With r²SCAN, we obtain for Cu₇Zn₄Al (space group P1̄) a resistivity times mean free path along worst axis of 10.4 ×10⁻¹⁶ Ω m². With r²SCAN, we obtain for V₂Mn₄GeSi (space group P4/mmm) a site moments (Mn) of 3.39 μB. Calculations on BaCrThN₄ (space group P2₁/m) with r²SCAN yield an elastic constant (C46) of -5.5 GPa. With r²SCAN, we obtain for PuWB3 (space group P21/m) a states at Fermi level with spin-orbit coupling of 0.39 per eV per atom.